DFT results

formula; space group; functional; energy relative to the composition-weighted average of Zr2GeSiO8 and Hf2GeSiO8 in their I-4 forms [meV/atom]
GeHfO8SiZr; I-4; GGA-PBE; 0.874